r²SCAN+U run on cubic Mn₄B₆O₁₃ (110) surface in I-43m finished: surface energy = 1.2 J/m²
DFT-r2SCAN run on tetragonal BiSc₂O₂ (103) surface in I4/mmm finished: surface energy = 0.8 J/m²
DFT-r2SCAN run on K2Ba2Mg7Ga4F24 in Fd-3m, (110) surface finished: surface energy = 0.6 J/m²
r²SCAN+rVV10 run on α-MnS (100) surface in Fm-3m finished: surface energy = 0.6 J/m²
DFT-r2SCAN run on orthorhombic Hf₂ZrN₄ (023) surface in Cmcm finished: surface energy = 1.7 J/m²
DFT-r2SCAN run on monoclinic Cu₄Ge₁₁Te₁₃ (104) surface in Cm (remark: perhaps lowered by a distortion) finished: surface energy = 0.3 J/m²
DFT-r2SCAN run on cubic TlNi₂O₄ (110) surface in Fd-3m finished: surface energy = 1.0 J/m²
r²SCAN+rVV10 run on trigonal Hf₃TeSe₅ (10-10) surface in P31m finished: surface energy = 0.9 J/m²
r²SCAN+rVV10 run on monoclinic SrCu₂SnGeTe₄ (10-1) surface in Cm finished: surface energy = 0.3 J/m²
DFT-r2SCAN run on hexagonal IrBO₃ (0001) surface in P6₃22 (remark: may be polar) finished: surface energy = 3.0 J/m²
DFT-r2SCAN run on Ba6Mg23Si in Fm-3m, (311) surface (remark: perhaps lowered by a distortion) finished: surface energy = 0.6 J/m²
DFT-r2SCAN run on Sc2NbB5 in Cmcm, (101) surface finished: surface energy = 2.8 J/m²
r²SCAN+rVV10 run on tetragonal Na₇SBr₂ (105) surface in P4/mmm (remark: perhaps lowered by a distortion) finished: surface energy = 0.1 J/m²
r²SCAN+rVV10 run on tetragonal AuAlTe₂ (102) surface in I-42d finished: surface energy = 0.4 J/m²
DFT-r2SCAN run on cubic ZrPtGe (331) surface in F-43m (remark: may be polar) finished: surface energy = 2.1 J/m²
DFT-r2SCAN run on Fe2Co7Al2B8 in I-4m2, (110) surface finished: surface energy = 2.2 J/m²
DFT-r2SCAN run on tetragonal Hf₂O₃ (001) surface in P-4m2 finished: surface energy = 1.6 J/m²
DFT-r2SCAN run on orthorhombic Cr₅C₄N (051) surface in Amm2, no spin finished: surface energy = 3.7 J/m²
r²SCAN+rVV10 run on orthorhombic ZnN₂O₂F₄ (111) surface in Pmmn finished: surface energy = 0.4 J/m²
DFT-r2SCAN run on triclinic Ga₃OCl₅ (01-1) surface in P-1 finished: surface energy = 0.1 J/m²
DFT-r2SCAN run on hexagonal PtGa (11-21) surface in P6/mmm finished: surface energy = 1.3 J/m²
DFT-r2SCAN run on tetragonal AlCrZr₁₂N₁₆ (001) surface in P4/mmm finished: surface energy = 1.4 J/m²
r²SCAN+rVV10 run on orthorhombic Sr₂CdSb₂ (010) surface in Cmc2₁ finished: surface energy = 0.7 J/m²
DFT-r2SCAN run on orthorhombic Ca₃YO₄ (100) surface in Cmmm finished: surface energy = 0.7 J/m²
r²SCAN+rVV10 run on PdSiSe3 in C2/m, (001) surface finished: surface energy = 0.2 J/m²
r²SCAN+rVV10 run on rhombohedral (As₂)(S₆)₂(As₄O₆)₂ (11-20) surface in R-3m finished: surface energy = 0.1 J/m²
r²SCAN+rVV10 run on Bi2GeTe4 in R-3m, (0001) surface finished: surface energy = 0.1 J/m²
DFT-r2SCAN run on orthorhombic AgSi₂P₃ (110) surface in Cmc2₁ finished: surface energy = 0.6 J/m²
DFT-r2SCAN run on orthorhombic Y₂InN (041) surface in Cmcm finished: surface energy = 1.2 J/m²
DFT-r2SCAN run on TiFe4Co2Al2Si3 in P-3m1, (11-20) surface, no spin finished: surface energy = 2.5 J/m²
DFT-r2SCAN run on monoclinic Pt₂GeP₂S (010) surface in Pm finished: surface energy = 1.6 J/m²
DFT-r2SCAN run on half-Heusler HfNiSi (110) surface, no spin finished: surface energy = 2.5 J/m²